DFT results

an isolated pair of neutral Sr atoms, lowest electronic state found, relative to the separate atoms by scalar-relativistic CCSD(T) (remark: not checked against measurements) => interaction potential at an internuclear distance of 0.3 Å 9135.3 eV, interaction potential at an internuclear distance of 0.5 Å 2271.9 eV, interaction potential at an internuclear distance of 0.6 Å 1226.0 eV, interaction potential at an internuclear distance of 0.7 Å 727.1 eV, interaction potential at an internuclear distance of 0.8 Å 464.6 eV, interaction potential at an internuclear distance of 0.9 Å 309.6 eV